Computed values

compound  symmetry  system  method  remark  result
the gas-phase dissociative electron attachment e⁻ + HfMe(NMe2)2 → HfMe(NMe2) + NMe2⁻  -  -  ωB97M-V//ωB97X-D3(BJ)  not checked against measurements; the spin-orbit correction may lower a closed shell slightly too much  minimum energy thermochemically required for the reaction at 0 K 3.31 eV
the gas-phase reaction GaBr3 + H2S → GaBr2(SH) + HBr  -  -  ωB97M-V//PBE0-D3(BJ)  not checked against measurements; the saddle lies below the separated products; the barrier from the reactants' complex may be much higher  enthalpy of activation, ΔH‡, at T = 298 K for a single step, with separated reactants as the zero of enthalpy 26.6 kJ mol⁻¹; G_TS − ΣG(separated reactants) at 298 K and 1 bar, one step 70 kJ mol⁻¹; G_TS − ΣG(separated reactants) at 500 K and 1 bar, one step 100 kJ mol⁻¹; G_TS − ΣG(separated reactants) at 700 K and 1 bar, one step 130 kJ mol⁻¹
cubic dilanthanum tricarbide  I-43d, #220  DFT-r2SCAN optimised crystal structure  GGA-PBEsol  -  average Fermi velocity 1.65 ×10⁵ m/s
single Cu atom on freestanding pristine monolayer 1H-MoSe2  -  -  HSE06+rVV10 on r2SCAN+rVV10 geometries  the same calculation in r2SCAN+rVV10 missed its lab check  depth of the deepest binding site below the free-atom energy (positive if bound) 1.26 eV; energy at the penetration transition state, referenced to the free atom 0.81 eV
gaseous 1,3-dimethylimidazol-2-ylidene (IMe)  -  C atom (bonded to H, C and N; one of 2 alike), free molecule  PBEsol ΔSCF on r2SCAN+rVV10 geometries  -  C 1s XPS binding energy on the vacuum scale with single-line experimental calibration 290.97 eV; C 1s XPS peak shift in binding energy, referenced to C with 4 bonded H neighbours in CH4 vapour 0.13 eV
CH2CO on the (110) surface of molybdenum  -  -  detailed balance with unit sticking on r2SCAN+rVV10//rev-vdW-DF2  the same calculation in rev-vdW-DF2 missed its lab check on binding energies  log10 k_des(200 °C) in s⁻¹ -14.2; log10 k_des(300 °C) in s⁻¹ -8.6; log10 k_des(400 °C) in s⁻¹ -4.7
conversion of the ring species cyclo[CCCH2CH2CHCHCH2CH2]* to cyclo[CCCH2CH2CHCHCH2CH]* with release of H* onto Ru(0001)  -  -  harmonic transition-state theory on optB88-vdW//rev-vdW-DF2  the same calculation in rev-vdW-DF2 missed its lab check on barriers  log₁₀ of the forward rate constant k_f (s⁻¹) at 200 °C 9.6; log₁₀ of the forward rate constant k_f (s⁻¹) at 300 °C 10.2; log₁₀ of the forward rate constant k_f (s⁻¹) at 400 °C 10.7; log₁₀(k_−1/s⁻¹), reverse step, per site with θ = 1 for each reacting adsorbate, T = 300 °C 7.4
orthorhombic-phase Hf0.5Zr0.5O2 with TiN(111) top and bottom electrodes and 5.6 O atoms added per nm²  -  O atom (bonded to 1 B at 1.49 Å, 3 Hf at 2.17 to 2.27 Å and 1 Zr at 2.65 Å; bonded to the added B; 2.6 Å into the orthorhombic Hf0.5Zr0.5O2 from the electrode's outer plane that the polarization points towards) at interstitial B (1.6 Å into the orthorhombic Hf0.5Zr0.5O2 from the electrode's outer plane that the polarization points towards) in a stack  LAK ΔSCF on r2SCAN geometries  atoms' shifts narrowly missed their lab check; one small model of the interface; the oxide has a head-to-head domain wall; includes a wider rearrangement of the stack; atoms move off their sites; the oxide's binding energies are probably too high  BE(O 1s) from the Fermi level after calibration against a single measured line 532.04 eV
aluminium nitride  -  germanium at the nitrogen position (Ge_N), charge +1, spin 1, about Cs symmetry, nucleus: Al with 3 N at 1.84 to 1.87 Å and 1 Ge at 2.32 Å, 2.32 Å from the atom with the most spin, mean of 2 alike  r2SCAN on HSE06 geometries  the isotropic part lacks core polarization  ²⁷Al isotropic hyperfine coupling constant 31.2 MHz; ²⁷Al anisotropic hyperfine constant b (A∥ = a + 2b) 8.00 MHz
OH-terminated amorphous SiO2 (4.1 OH nm⁻²)  -  tetrakis(dimethylamido)titanium adsorbed on a full inhibitor layer of acetic acid (bound by AcOH + OH* → C2H3O2* + H2O; 3.4 per nm²), less one molecule per cell,, A = 1.45 nm² per cell  transition-state theory on HSE06-D3(BJ)//r2SCAN+rVV10  not checked against measurements; one patch of a glass that a learned potential made; the slab has a lower form; with estimated vibrations  Arrhenius desorption activation energy of the intact molecule at 250 °C 0.75 eV; common logarithm of k_des in s⁻¹ for the molecularly adsorbed species leaving intact at 150 °C 9.9; common logarithm of k_des in s⁻¹ for the molecularly adsorbed species leaving intact at 250 °C 11.7; common logarithm of k_des in s⁻¹ for the molecularly adsorbed species leaving intact at 350 °C 12.8
bare TiN(100) surface  -  reaction [C2H3O2]* + Mo(NtBu)2(NMe2)2 → NMe2* + [C2H3O2]Mo(NtBu)2(NMe2)* (Mo(NtBu)2(NMe2)2 = bis(tert-butylimido)bis(dimethylamido)molybdenum) at a full inhibitor layer of acetic acid (bound by AcOH → C2H3O2* + ½ H2; 5.6 per nm²), A = 1.78 nm², P = 10 Pa  transition-state theory on rev-vdW-DF2//r2SCAN+rVV10  not checked against measurements; from a constrained structure, not a true saddle; with estimated vibrations  log10 γ (γ = reaction probability per collision) at 250 °C -47.5
the gas-phase reaction Zr(OEt)4 + NH3 → Zr(NH2)(OEt)3 + EtOH  -  -  transition-state theory on ωB97M-V//PBE0-D3(BJ)  not checked against measurements; the saddle lies below the separated products; the barrier from the reactants' complex may be much higher  log10 of the pseudo-first-order rate constant in s⁻¹ at 100 Pa of co-reactant and 200 °C -2.3; log10 of the pseudo-first-order rate constant in s⁻¹ at 100 Pa of co-reactant and 300 °C -1.5; log10 of the pseudo-first-order rate constant in s⁻¹ at 100 Pa of co-reactant and 400 °C -0.9